Computed values

Task: estimate the SevenNet-0 (machine-learned potential) result for tetragonal Co₂NiAl (I4/mmm).
Answer: ΔEf -0.27 eV/atom

Task: estimate the PET-OMat-S (machine-learned potential) result for monoclinic SnGe (P2/c).
Answer: ΔEf 0.15 eV/atom

Task: estimate the PBEsol result for rhombohedral MgZnZr₂O₆ (R3).
Answer: ΔEf -2.93 eV/atom

Task: estimate the MACE-MPA-0 (machine-learned potential) result for rhombohedral Cd₆As₃Bi (R3̄m).
Answer: ΔEf 0.08 eV/atom

Task: estimate the r2SCAN result for tetragonal NbNiAl₂ (I4̄m2).
Answer: ΔEf -0.28 eV/atom

Q: What does PBEsol give for trigonal YInN₂ (P3̄m1)?
A: The ΔEf is -0.87 eV/atom.

Q: What does PBE give for orthorhombic LuCrSn₄ (Cmmm)?
A: The ΔEf is -0.12 eV/atom.

Q: What does PET-OMat-S (machine-learned potential) give for TaNbP2 (P-6m2)?
A: The ΔEf is -0.96 eV/atom.

Task: estimate the SCAN result for In2GaAlSb4 (R3m) (remark: doubtful: it includes the strain energy of another functional's geometry).
Answer: ΔEf -0.16 eV/atom

Q: What does LAK give for AgSn2 (P6/mmm) (remark: doubtful: it includes the strain energy of another functional's geometry)?
A: The ΔEf is 0.35 eV/atom.

Q: What does MACE-MPA-0 (machine-learned potential) give for In5As4Sb (Cm)?
A: The ΔEf is -0.21 eV/atom.

Q: What does PBEsol give for antiperovskite Sc₃AlC?
A: The ΔEf is -0.63 eV/atom.

Q: What does PBE give for trigonal WVSTe₃ (P3m1) (remark: doubtful: it includes the strain energy of another functional's geometry)?
A: The ΔEf is -0.37 eV/atom.

Task: estimate the PET-OMat-S+D3(BJ) (machine-learned potential) result for orthorhombic MgSiN₂ (Pna2₁).
Answer: ΔEf -1.36 eV/atom

Q: What does PBE give for monoclinic Zr₂CoCu (Pm) (remark: doubtful: it includes the strain energy of another functional's geometry)?
A: The ΔEf is -0.24 eV/atom.

Q: What does rev-vdW-DF2 give for Zr3N4 (I-43d) (remark: doubtful: it includes the strain energy of another functional's geometry)?
A: The ΔEf is -1.57 eV/atom.